Compound & Symmetry & System & Method & Remark & Specific surface energy [J/m^2] \\
\hline
Mo₂RuNi intermetallic & I4/mmm & (100) surface plane, 7.6 Å thick layer & HSE06 & doubtful: it includes the strain energy of another functional's geometry & 3.13 \\
PbSnSSe & Cm & (010) surface, 18.8 Å film & LDA & doubtful: it includes the strain energy of another functional's geometry & 0.44 \\
Ir₂CuO₆ (iridium copper oxide) & P4₂/mnm & (100) surface plane, 8.9 Å thick layer & HISS & doubtful: it includes the strain energy of another functional's geometry & 1.72 \\
Nb2VW & Fm-3m & (110) surface, 6.7 Å film & HSE06 & doubtful: it includes the strain energy of another functional's geometry & 2.73 \\
IrAsTe & Pmn2₁ & (100) surface plane, 13.8 Å thick layer & PET-OMat-S+D3(BJ) (machine-learned potential) & - & 1.66 \\
SrAuCuSi₂ (strontium gold copper silicide) & I4̄m2 & (100) surface plane, 4.2 Å thick layer & PET-OMAD-S (machine-learned potential) & - & 1.01 \\
MoRhCo₂ intermetallic & P3m1 & (112̄0) surface plane, 4.0 Å thick layer & SOGGA & doubtful: it includes the strain energy of another functional's geometry & 2.88 \\
L12 trinickel silicide & - & (311) surface plane, 6.3 Å thick layer & r2SCAN+rVV10 & - & 2.82 \\
Sn2GeSiO8 & Imm2 & (010) surface, 9.7 Å film & WC & doubtful: it includes the strain energy of another functional's geometry & 1.25 \\
neptunium tetrachloride & I4₁/amd & (110) surface plane, 17.4 Å thick layer & PBEsol & - & 0.14 \\
MgPtIn intermetallic & I4mm & (100) surface plane, 12.1 Å thick layer & r2SCAN & - & 1.20 \\
TiRuFeAl intermetallic & F4̄3m & (110) surface plane, 4.2 Å thick layer & r2SCAN & doubtful & 2.19 \\
MgSc4Zr & P4/mmm & (110) surface, 11.3 Å film & WC & doubtful: it includes the strain energy of another functional's geometry & 1.33 \\
Mg4PtPdGe2 & P-6m2 & (11-20) surface, 6.6 Å film & HSE06 & doubtful: it includes the strain energy of another functional's geometry & 1.01 \\
TiMoSi₄ (titanium molybdenum silicide) & C2/m & (001) surface plane, 7.1 Å thick layer & HSE03 & doubtful: it includes the strain energy of another functional's geometry & 1.38 \\
HfCo6Ga5 & Cmmm & (010) surface, 12.2 Å film & HSE06 & doubtful: it includes the strain energy of another functional's geometry & 0.89 \\